Calculated properties

Calculations on the gas-phase abstraction Rh(Me-amd)(CO)2 + CH3 → Rh(CH3NC(CH3)NCH2)(CO)2 + CH4 (Me-amd: N,N'-dimethylacetamidinate) with PW6B95-D3(BJ)//ωB97X-D3(BJ) (remark: the same calculation in ωB97M-V missed its lab check on activation energies) yield an enthalpy of activation at 298 K (doublet pathway, from separated reactants) of 18.7 kJ mol⁻¹.
With PW6B95-D3(BJ)//ωB97X-D3(BJ), we obtain for the gas-phase ligand exchange SnCl2 + Si(CH3)3(N(CH3)2) → Sn(N(CH3)2)Cl + SiCl(CH3)3 (remark: not checked against measurements) an enthalpy of the singlet transition state relative to the separated reactants at 298 K of 49.5 kJ mol⁻¹.
Calculations on the gas-phase oxidative addition WCp2 + HBr → WHCp2Br with PBE0-D3(BJ)//ωB97X-D3(BJ) (remark: the same calculation in ωB97M-V missed its lab check on activation energies; strong spin-orbit coupling is left out) yield an enthalpy of the singlet transition state relative to the separated reactants at 298 K of 13.9 kJ mol⁻¹.
With PBE0-D3(BJ)//ωB97X-D3(BJ), we obtain for the protolytic elimination of HCl from BCl<sub>3</sub> + CH<sub>3</sub>CH<sub>2</sub>OH to form BCl<sub>2</sub>OCH<sub>2</sub>CH<sub>3</sub> in the gas phase (remark: the same calculation in ωB97M-V missed its lab check on activation energies) an enthalpy of the singlet transition state relative to the separated reactants at 298 K of 10.6 kJ mol⁻¹.
Calculations on the CpRh(C4H6) + HBr gas-phase protolysis to Rh(CH<sub>2</sub>CHCHCH<sub>2</sub>)Br + CpH with ωB97M-V//ωB97X-D3(BJ) (remark: this method missed its lab check on activation energies) yield an enthalpy of the singlet transition state relative to the separated reactants at 298 K of 79.2 kJ mol⁻¹.
Calculations on the gas-phase protolysis MoO2(acac)2 + (CH3)3CNH2 → MoO2((CH3)3CNH)(acac) + Hacac (Hacac: acetylacetone (enol), acac: acetylacetonate) with PW6B95-D3(BJ)//ωB97X-D3(BJ) (remark: the same calculation in ωB97M-V missed its lab check on activation energies; the saddle lies below the separated products) yield an enthalpy of the singlet transition state relative to the separated reactants at 298 K of 16.0 kJ mol⁻¹.
With PBE0-D3(BJ)//ωB97X-D3(BJ), we obtain for the protolytic elimination of HF from W(NH<sub>2</sub>)<sub>2</sub>F<sub>4</sub> + NH<sub>3</sub> to form W(NH<sub>2</sub>)<sub>3</sub>F<sub>3</sub> in the gas phase (remark: the same calculation in ωB97M-V missed its lab check on activation energies) an enthalpy of the singlet transition state relative to the separated reactants at 298 K of 65.8 kJ mol⁻¹.
Calculations on the gas-phase protolysis Ni(CH2CHCH2)Cp + HN(CH3)2 → Ni(N(CH3)2)Cp + CH3CHCH2 with PW6B95-D3(BJ)//ωB97X-D3(BJ) (remark: the same calculation in ωB97M-V missed its lab check on activation energies) yield an activation enthalpy ΔH‡ at 298 K for the triplet pathway from isolated reactants of 87.9 kJ mol⁻¹.
Calculations on the protolytic elimination of CH<sub>4</sub> from Sn(CH<sub>3</sub>)I<sub>3</sub> + HI to form SnI<sub>4</sub> in the gas phase with r²SCAN-D4//ωB97X-D3(BJ) (remark: the same calculation in ωB97M-V missed its lab check on activation energies) yield an enthalpy of the singlet transition state relative to the separated reactants at 298 K of 125.1 kJ mol⁻¹.
With r²SCAN-D4//ωB97X-D3(BJ), we obtain for the gas-phase silylation ScCp2Cl + SiH4 → Sc(SiH3)CpCl + CpH (remark: not checked against measurements; the saddle lies below the separated products) an enthalpy of the singlet transition state relative to the separated reactants at 298 K of 115.9 kJ mol⁻¹.
With r²SCAN-D4//ωB97X-D3(BJ), we obtain for the protolytic elimination of HCl from ReCl<sub>5</sub> + N<sub>2</sub>H<sub>4</sub> to form Re(NH<sub>2</sub>NH)Cl<sub>4</sub> in the gas phase (remark: the same calculation in ωB97M-V missed its lab check on activation energies; strong spin-orbit coupling is left out) an activation enthalpy ΔH‡ at 298 K for the triplet pathway from isolated reactants of -58.9 kJ mol⁻¹.
Calculations on the gas-phase formation of RhHCl2 and SiCl(CH3)3 from RhCl3 and SiH(CH3)3 via ligand exchange with CCSD(T)//ωB97X-D3(BJ) (remark: not checked against measurements; the saddle lies below the separated products; a ground state's spin is unsure; its basis overbinds saddles with such heavy atoms, so the barrier is probably too low) yield an enthalpy of the singlet transition state relative to the separated reactants at 298 K of -138.6 kJ mol⁻¹.
With PBE0-D3(BJ)//ωB97X-D3(BJ), we obtain for the gas-phase protolysis SiH2I2 + CH3C(O)OH → SiH2IOC(CH3)(O) + HI (remark: the same calculation in ωB97M-V missed its lab check on activation energies) an enthalpy of the singlet transition state relative to the separated reactants at 298 K of 37.8 kJ mol⁻¹.
Calculations on the homogeneous gas reaction in which TiH<sub>3</sub>Cl and SiH<sub>4</sub> swap ligands to yield TiH<sub>4</sub> and SiH<sub>3</sub>Cl with r²SCAN-D4//ωB97X-D3(BJ) (remark: not checked against measurements; the saddle lies below the separated products) yield an enthalpy of the singlet transition state relative to the separated reactants at 298 K of 86.9 kJ mol⁻¹.
Calculations on the gas-phase protolysis MoCp2Cl2 + HCl → MoCpCl3 + CpH with r²SCAN-D4//ωB97X-D3(BJ) (remark: the same calculation in ωB97M-V missed its lab check on activation energies; part of the path wasn't followed, so the barrier may be higher) yield an activation enthalpy ΔH‡ at 298 K for the triplet pathway from isolated reactants of 86.0 kJ mol⁻¹.
With ωB97M-V//ωB97X-D3(BJ), we obtain for the gas-phase addition MoO2Cl2 + HCOOH → MoO(HCOO)(OH)Cl2 (remark: not checked against measurements) an enthalpy of the singlet transition state relative to the separated reactants at 298 K of 10.8 kJ mol⁻¹.
Calculations on the gas-phase protolysis AlH(CH3CH(CH3)O)(CH3) + H2 → AlH2(CH3CH(CH3)O) + CH4 with CCSD(T)//ωB97X-D3(BJ) (remark: the same calculation in ωB97M-V missed its lab check on activation energies) yield an enthalpy of the singlet transition state relative to the separated reactants at 298 K of 139.0 kJ mol⁻¹.
With ωB97M-V//ωB97X-D3(BJ), we obtain for the homogeneous gas reaction in which TaI<sub>5</sub> and SiCl<sub>4</sub> swap ligands to yield TaClI<sub>4</sub> and SiCl<sub>3</sub>I (remark: not checked against measurements) an enthalpy of the singlet transition state relative to the separated reactants at 298 K of 93.2 kJ mol⁻¹.
Calculations on the gas-phase protolysis Ni(EtCp)2 + CH3OH → Ni(CH3O)(EtCp) + EtCpH (EtCpH: 1-ethylcyclopentadiene) with PW6B95-D3(BJ)//ωB97X-D3(BJ) (remark: the same calculation in ωB97M-V missed its lab check on activation energies; the saddle lies below the separated products) yield an activation enthalpy ΔH‡ at 298 K for the triplet pathway from isolated reactants of 90.3 kJ mol⁻¹.
Calculations on the gas-phase ligand exchange WH2Cp2 + SiH3N(CH3)2 → WH(N(CH3)2)Cp2 + SiH4 with PBE0-D3(BJ)//ωB97X-D3(BJ) (remark: not checked against measurements; part of the path wasn't followed, so the barrier may be higher) yield an enthalpy of the singlet transition state relative to the separated reactants at 298 K of 224.5 kJ mol⁻¹.
With PW6B95-D3(BJ)//ωB97X-D3(BJ), we obtain for the gas-phase protolysis of (cyclopentadienyl)(1,5-cyclooctadiene)iridium, Ir(cod)Cp + HCOOH → Ir(HCOO)(cod) + CpH (cod: 1,5-cyclooctadiene) (remark: the same calculation in ωB97M-V missed its lab check on activation energies; part of the path wasn't followed, so the barrier may be higher) an enthalpy of the singlet transition state relative to the separated reactants at 298 K of 101.9 kJ mol⁻¹.
Calculations on gas-phase protolytic ligand exchange between Ga(CH<sub>3</sub>)<sub>3</sub> and CH<sub>3</sub>CH(CH<sub>3</sub>)OH forming Ga(CH<sub>3</sub>CH(CH<sub>3</sub>)O)(CH<sub>3</sub>)<sub>2</sub> and CH<sub>4</sub> with PW6B95-D3(BJ)//ωB97X-D3(BJ) (remark: the same calculation in ωB97M-V missed its lab check on activation energies) yield an enthalpy of the singlet transition state relative to the separated reactants at 298 K of 31.6 kJ mol⁻¹.
With CCSD(T)//ωB97X-D3(BJ), we obtain for the gas-phase protonolysis SiH<sub>2</sub>(CH<sub>3</sub>)(N(CH<sub>3</sub>)<sub>2</sub>) + H<sub>2</sub> → SiH<sub>3</sub>N(CH<sub>3</sub>)<sub>2</sub> + CH<sub>4</sub> (remark: the same calculation in ωB97M-V missed its lab check on activation energies) an enthalpy of the singlet transition state relative to the separated reactants at 298 K of 277.5 kJ mol⁻¹.
With PBE0-D3(BJ)//ωB97X-D3(BJ), we obtain for the gas-phase abstraction Hf(CH3O)4 + F → Hf(CH3O)3(HCHO) + HF (remark: the same calculation in ωB97M-V missed its lab check on activation energies; the saddle lies below the separated products) an enthalpy of activation at 298 K (doublet pathway, from separated reactants) of -185.2 kJ mol⁻¹.
With PW6B95-D3(BJ)//ωB97X-D3(BJ), we obtain for the gas-phase protolysis MoO2I2 + (CH3)2NNH2 → MoO2(CH3N(CH3)NH)I + HI (remark: the same calculation in ωB97M-V missed its lab check on activation energies) an enthalpy of the singlet transition state relative to the separated reactants at 298 K of 8.6 kJ mol⁻¹.
Calculations on the protolytic elimination of HCl from Ta(CH<sub>3</sub>)<sub>3</sub>ClI + HI to form Ta(CH<sub>3</sub>)<sub>3</sub>I<sub>2</sub> in the gas phase with PW6B95-D3(BJ)//ωB97X-D3(BJ) (remark: the same calculation in ωB97M-V missed its lab check on activation energies) yield an enthalpy of the singlet transition state relative to the separated reactants at 298 K of 50.3 kJ mol⁻¹.
Calculations on the protolytic elimination of HCl from WCl<sub>2</sub>F<sub>3</sub> + HF to form WClF<sub>4</sub> in the gas phase with r²SCAN-D4//ωB97X-D3(BJ) (remark: the same calculation in ωB97M-V missed its lab check on activation energies; the saddle lies below the separated products; strong spin-orbit coupling is left out) yield an enthalpy of activation at 298 K (doublet pathway, from separated reactants) of -35.6 kJ mol⁻¹.
Calculations on the protolytic elimination of CH<sub>4</sub> from Al(CH<sub>3</sub>)<sub>3</sub> + PH<sub>3</sub> to form Al(CH<sub>3</sub>)<sub>2</sub>(PH<sub>2</sub>) in the gas phase with ωB97M-V//ωB97X-D3(BJ) (remark: this method missed its lab check on activation energies) yield an enthalpy of the singlet transition state relative to the separated reactants at 298 K of 91.1 kJ mol⁻¹.
Calculations on the gas-phase ligand exchange via proton transfer WBr5 + (CH3)2NNH2 → W(CH3N(CH3)NH)Br4 + HBr with PW6B95-D3(BJ)//ωB97X-D3(BJ) (remark: the same calculation in ωB97M-V missed its lab check on activation energies; strong spin-orbit coupling is left out) yield an enthalpy of activation at 298 K (doublet pathway, from separated reactants) of -28.5 kJ mol⁻¹.
Calculations on the oxo-transfer reaction Mo(CH<sub>2</sub>CHCHCH<sub>2</sub>)<sub>2</sub> + N<sub>2</sub>O → MoO(CH<sub>2</sub>CHCHCH<sub>2</sub>)<sub>2</sub> + N<sub>2</sub> in the gas phase with PW6B95-D3(BJ)//ωB97X-D3(BJ) (remark: the same calculation in ωB97M-V missed its lab check on activation energies; a far lower saddle may exist) yield an activation enthalpy ΔH‡ at 298 K for the triplet pathway from isolated reactants of -39.9 kJ mol⁻¹.
With CCSD(T)//ωB97X-D3(BJ), we obtain for the homogeneous gas reaction in which MoO<sub>2</sub>F<sub>2</sub> and SiH(CH<sub>3</sub>)<sub>3</sub> swap ligands to yield MoH(O)<sub>2</sub>F and SiF(CH<sub>3</sub>)<sub>3</sub> (remark: not checked against measurements; its basis overbinds saddles with such heavy atoms, so the barrier is probably too low) an enthalpy of the singlet transition state relative to the separated reactants at 298 K of 36.9 kJ mol⁻¹.
With PW6B95-D3(BJ)//ωB97X-D3(BJ), we obtain for the gas-phase reaction Mo(MeCp)(CO)(NO) + Si(CH3)(OSiH3)3 → Mo(Si(OSiH3)3)(MeCp)(CH3)(CO)(NO) (second reactant: a molecular model of a methyl; surface modeled: a low-k organosilicate) (remark: not checked against measurements; part of the path wasn't followed, so the barrier may be higher) an enthalpy of the singlet transition state relative to the separated reactants at 298 K of -16.9 kJ mol⁻¹.